| Formula | Symmetry | System | Method | Result |
|---|---|---|---|---|
| rhombohedral NdAu3Al7 | R-3c | (0001) facet, a half layer of Al termination above Nd and, on the other side, a half layer of Al termination above Au3Al | r²SCAN | mean surface excess energy per unit area 1.61 J/m^2; average tensile surface stress (τ_11 + τ_22)/2 0.9 N/m |
| Sc4PtAg2In | R-3m | (0001) surface, ending in Sc over Pt and, on the other side, ending in Ag over Sc | r²SCAN | mean surface excess energy per unit area 1.34 J/m^2; average tensile surface stress (τ_11 + τ_22)/2 1.1 N/m |
| orthorhombic Bi3IrO7 | Cmcm | (110) facet, a half layer of O termination above 2 O and Bi and, on the other side, a half layer of O termination above 3 O | r²SCAN | mean surface excess energy per unit area 0.65 J/m^2; average tensile surface stress (τ_11 + τ_22)/2 -0.1 N/m |
| tetragonal SrAu2O4 | I41/a | (121) facet, Au termination above O and, on the other side, O termination above O and Sr | r²SCAN | mean surface excess energy per unit area 1.33 J/m^2; average tensile surface stress (τ_11 + τ_22)/2 0.8 N/m |
| monoclinic Cu(O2)F3 | P2/m | (001) facet, F termination above CuF and, on the other side, O termination above O | r²SCAN+rVV10 | mean surface excess energy per unit area 0.15 J/m^2; cleavage energy 19.1 meV Å⁻²; average tensile surface stress (τ_11 + τ_22)/2 0.1 N/m |
| Sc2RuInC | P4/mmm | (100) surface, ending in ScRuC over ScIn and, on the other side, ending in ScIn over ScRuC | r²SCAN | mean surface excess energy per unit area 1.29 J/m^2; average tensile surface stress (τ_11 + τ_22)/2 2.6 N/m |
| monoclinic ordered SnTe0.25Se0.75 | Pm | (10-1) facet, Sn termination above SnSe2 and, on the other side, TeSe termination above 2 Sn | r²SCAN+rVV10 | mean surface excess energy per unit area 0.30 J/m^2; average tensile surface stress (τ_11 + τ_22)/2 -0.3 N/m |
| MnNi2Al3 | P4/mmm | (001) surface, ending in Al over Ni, Al and Ni and, on the other side, ending in Mn over Al | r²SCAN | mean surface excess energy per unit area 1.98 J/m^2; average tensile surface stress (τ_11 + τ_22)/2 0.2 N/m |
| tetragonal SmCuP2 | I4/mmm | (105) facet, P termination above Cu and, on the other side, Cu termination above P | r²SCAN | mean surface excess energy per unit area 1.04 J/m^2; average tensile surface stress (τ_11 + τ_22)/2 1.0 N/m |
| cubic TaCr2 | Fd-3m | (110) facet, a half layer of Cr termination above TaCr | r²SCAN | mean surface excess energy per unit area 3.53 J/m^2; average tensile surface stress (τ_11 + τ_22)/2 3.6 N/m |
| orthorhombic Hf3CN2 | Immm | (011) facet, Hf termination above C and, on the other side, N termination above Hf and N | r²SCAN | mean surface excess energy per unit area 2.49 J/m^2; average tensile surface stress (τ_11 + τ_22)/2 0.7 N/m |
| cubic CoNi3Si8 | Pm-3m | (110) facet, Ni2Si4 termination above CoNiSi4 and, on the other side, CoNiSi4 termination above Ni2Si4 | r²SCAN | mean surface excess energy per unit area 1.51 J/m^2; average tensile surface stress (τ_11 + τ_22)/2 3.7 N/m |
| monoclinic ordered Mg0.75Zn0.25O | Cm | (11-1) facet, MgZnO2 termination above Mg2O2 and, on the other side, Mg2O2 termination above MgZnO2 | r²SCAN | mean surface excess energy per unit area 1.39 J/m^2; occupied surface-state energy referenced to the valence band top 0.29 eV; average tensile surface stress (τ_11 + τ_22)/2 -0.7 N/m |
| CeIn3 | Pm-3m | (110) surface, ending in 2 In over CeIn and, on the other side, ending in CeIn over 2 In | r²SCAN | mean surface excess energy per unit area 0.89 J/m^2; average tensile surface stress (τ_11 + τ_22)/2 0.5 N/m |
| tetragonal CoNi5 | P4/mmm | (001) facet, Ni termination above Ni, Ni, Ni and Co and, on the other side, Ni termination above Co | r²SCAN | mean surface excess energy per unit area 2.53 J/m^2; average tensile surface stress (τ_11 + τ_22)/2 1.5 N/m |
| orthorhombic TlNiO3 | Pnma | (010) facet, O termination above Ni and, on the other side, TlO termination above O | r²SCAN | mean surface excess energy per unit area 1.34 J/m^2; average tensile surface stress (τ_11 + τ_22)/2 0.8 N/m |